one-shot HSE06 on r2SCAN+rVV10 orbitals and geometries gives an unsupported 5-cation-layer ZrO2 (111) slab cleaved from the monoclinic P21/c phase (with 3 H2O taken up on each face per 49 Å² cell) (remark: not checked against measurements) a total energy referenced to the bulk monoclinic (P21/c) crystal and isolated H2O molecules at T = 0 K of 28.3 meV per cation.

r2SCAN on r2SCAN+rVV10 geometries predicts that a free-standing (101) film of 5 cation layers cut from tetragonal (P42/nmc) HfO2 (indexed on a 3.6 × 3.6 × 5.2 Å cell, with 2 H2O taken up on each face per 45 Å² cell) (remark: not checked against measurements; it may have no barrier to the lower form; only metastable) has a total energy referenced to the bulk monoclinic (P21/c) crystal and isolated H2O molecules at T = 0 K of 217.7 meV per cation.

r2SCAN+rVV10 gives a slab model of the tetragonal Hf0.5Zr0.5O2 (101) surface (P42/nmc, free-standing, 5 cation layers) (indexed on a 3.6 × 3.6 × 5.2 Å cell, Hf and Zr in alternate planes, with 1 H2O taken up on each face per 45 Å² cell) (remark: not checked against measurements) a total energy referenced to the bulk monoclinic (P21/c) crystal and isolated H2O molecules at T = 0 K of 338.1 meV per cation and a parent bulk phase energy with the monoclinic (P21/c) bulk set to zero of 94.9 meV per cation.